Computed values

MgO<sub>6</sub>SnY<sub>2</sub> (R-3, rhombohedral) by OFR2 -> volume 12.4 Å³ per atom
orthorhombic Ba<sub>2</sub>In<sub>2</sub>O<sub>5</sub>, -1% biaxial strain parallel to (001) by DFT-PBEsol -> lowest optical phonon at the zone centre (negative if imaginary) 77.36 cm⁻¹
ScIrCoGa (F-43m) by DFT-PBEsol -> density of states within about 0.2 eV of the Fermi level 0.267 states/eV per atom, mean Fermi velocity 3.172 10⁵ m/s, shear modulus (Hill average) 87.23 GPa, Young's modulus (Hill average) 226.7 GPa, elastic constant C11 281.1 GPa, elastic constant C12 142.0 GPa
NiO<sub>8</sub>Re<sub>2</sub> (P-3m1, trigonal) by DFT-HSE06 -> net moment 0.18 μB per atom
MoRu<sub>2</sub>Zn (Fm-3m, cubic), under 10 GPa pressure by DFT-PBEsol -> lowest optical phonon at the zone centre (negative if imaginary) 164.3 cm⁻¹
B2 MnPd (Pm-3m, cubic), -1.2% biaxial strain parallel to (001) by DFT-HSE06 (remark: not the ground state) -> net moment 2.41 μB per atom
BiGa<sub>2</sub>Ir<sub>4</sub>Nb<sub>4</sub>Sb (I-4, tetragonal) by r2SCAN+rVV10 -> hole mass (harmonic mean over directions) 0.454 m_e
AgIn (Pmma, orthorhombic) by DFT-HSE06 (remark: doubtful: it includes the strain energy of another functional's geometry) -> energy of formation -0.02 eV per atom